First-principles data

RPBE//r2SCAN+rVV10 predicts that the reaction NH3(g) + CH3* → NH2* + CH4(g) (exchange with a surface group; the molecule's H atom bonds to the surface group's C atom, and the rest of the molecule stays on the surface) at a surface Ga atom on otherwise uncovered (10-10) surface of GaN (N-H at a neighbouring site, 1.32 nm² periodic surface cell) (remark: not checked against measurements; a higher saddle may lie on the way; the barrier may be largely the molecule's release from another site; the saddle covers only a later part of the step; the saddle covers only part of the step) has a reverse barrier height with respect to the products in their adsorbed state of 0.73 eV.
HSE06-D3(BJ)//r2SCAN+rVV10 with a ωB97M-V cluster correction predicts that the reaction GeH3* + H* → GeH2* + H2(g) (elimination from an adsorbed fragment; the group's H leaves with the other site's H) at the two atoms of one dimer (Ge-GeH3 and Ge-H) on H-terminated Si(001)-(2×1) except at the reaction site (lateral cell area of 2.36 nm²) (remark: not checked against measurements; the path's product lies well above the lowest) has a reverse barrier height with respect to the products in their adsorbed state of 0.20 eV.